DFT results

Ga2AlNP2 (space group Cm), zinc-on-gallium substitution (site 1 of 4), 1 out of 12; r²SCAN; substitution energy: 0.65 eV
D022 vanadium trialuminide (space group I4/mmm), tantalum-on-aluminum substitution (site 2 of 2), 1 out of 27; PET-OMAD-S (machine-learned potential); substitution energy: 1.06 eV
LaAlGeO5 (space group C2/c), hydrogen-on-oxygen substitution (3-fold site), 1 out of 20; PBEsol; substitution energy: 5.80 eV
ZnBi2MnO6 (space group R3), cadmium-on-zinc substitution, 1 out of 4; HSE06; substitution energy: 1.19 eV
K4Cu2SbBi (space group Amm2), tin-on-antimony substitution, 1 out of 4; r2SCAN+rVV10 (remark: doubtful: it includes the strain energy of another functional's geometry); substitution energy: 1.54 eV
Bi2Te3-type In2Te3 (space group R-3m), Ga substituting for In, 1 in 14; LDA (remark: doubtful: it includes the strain energy of another functional's geometry); substitution energy: 0.30 eV
AgSn5Sb4 (space group Fmmm), aluminum-on-tin substitution (next to 1 Ag and 5 Sb), 1 out of 15; LDA (remark: doubtful: it includes the strain energy of another functional's geometry); substitution energy: 0.10 eV
Sn3Ge2S2Se8 (space group P-3m1), chlorine-on-sulfur substitution, 1 out of 6; PET-MAD-S 1.6 (machine-learned potential) (remark: doubtful: it includes the strain energy of another functional's geometry); substitution energy: -0.39 eV
PdNiGe (space group P4/nmm), manganese-on-nickel substitution, 1 out of 8; HSE06; substitution energy: 1.45 eV
Hf2Ni9Al (space group P4/mmm), gold-on-nickel substitution (site 3 of 4), 1 out of 36; PET-OMat-S (machine-learned potential); substitution energy: 0.52 eV
In2Au2Sn (space group P-3m1), gallium-on-gold substitution, 1 out of 12; PET-OMat-S (machine-learned potential); substitution energy: 0.61 eV
PtTe (space group R-3m), chromium-on-platinum substitution, 1 out of 14; rVV10 (remark: doubtful); substitution energy: 1.10 eV
Hf2Ge (space group I4/mcm), scandium-on-hafnium substitution, 1 out of 16; SevenNet-0 (machine-learned potential); substitution energy: 0.03 eV
Bi3Se4 (space group R-3m), magnesium-on-bismuth substitution (site 1 of 2), 1 out of 12; optB88-vdW (remark: doubtful: it includes the strain energy of another functional's geometry); substitution energy: -2.12 eV
Ta2Se3Te (space group P-6m2), arsenic-on-selenium substitution (site 3 of 3), 1 out of 18; r2SCAN+D3(BJ); substitution energy: 1.70 eV
Mg3Cd3Zn2Se8 (space group P-4), Hg substituting for Cd (site 2 of 2), 1 in 6; optB88-vdW (remark: doubtful: it includes the strain energy of another functional's geometry); substitution energy: 0.98 eV
ZrIrSn (space group P-62c), gold-on-iridium substitution (10-fold site), 1 out of 12; PET-OMat-S (machine-learned potential); substitution energy: 0.45 eV
eta-Ti3Cu3O, iron-on-copper substitution (6-fold site), 1 out of 12; r²SCAN; substitution energy: 0.04 eV
SrRu2IrGa4 (space group R-3m), platinum-on-iridium substitution, 1 out of 4; SCAN+rVV10 (remark: doubtful: it includes the strain energy of another functional's geometry); substitution energy: -0.57 eV
Ga4AlAs5 (space group I-4m2), germanium-on-arsenic substitution (site 1 of 3), 1 out of 15; r²SCAN; substitution energy: 1.83 eV
MgHg2Te3 (space group P3m1), bismuth-on-tellurium substitution (site 3 of 6), 1 out of 18; HSE06 (remark: doubtful: it includes the strain energy of another functional's geometry); substitution energy: 1.82 eV
1T-vanadium(IV) sulfide, scandium-on-vanadium substitution, 1 out of 9; rVV10; substitution energy: -1.36 eV
ScBi2SbTe6 (space group Pm), selenium-on-tellurium substitution (site 1 of 6), 1 out of 24; MACE-MPA-0+D3(BJ) (machine-learned potential); substitution energy: -0.51 eV
CsCu4S3 (space group P4/mmm), Co substituting for Cu, 1 in 16; PBEsol; substitution energy: 0.21 eV
Zr6RuTe2 (space group P31m), chlorine-on-tellurium substitution, 1 out of 6; PBEsol; substitution energy: 1.31 eV
Sc4Ge2O (space group I4/mmm), aluminum-on-germanium substitution, 1 out of 10; PET-MAD-S 1.6 (machine-learned potential); substitution energy: 1.28 eV
Hg4SSe3 (space group Pmm2), P substituting for Se (site 1 of 2), 1 in 12; TM (remark: doubtful: it includes the strain energy of another functional's geometry); substitution energy: 1.23 eV
V2Ir3Al (space group P4/mmm), germanium-on-aluminum substitution, 1 out of 4; BEEF-vdW; substitution energy: 1.66 eV
Sc2C (space group P-3m1), Pt substituting for Sc, 1 in 18; PBEsol; substitution energy: 0.34 eV
MoSTe (space group Pnma), Br substituting for S, 1 in 8; rVV10; substitution energy: 1.39 eV
GaAl3N2Sb2 (space group Cmm2), selenium-on-antimony substitution, 1 out of 8; PET-MAD-S 1.6 (machine-learned potential); substitution energy: -0.92 eV
ZnGaAlSe3Te (space group P1), antimony-on-tellurium substitution, 1 out of 5; LDA (remark: doubtful: it includes the strain energy of another functional's geometry); substitution energy: 1.47 eV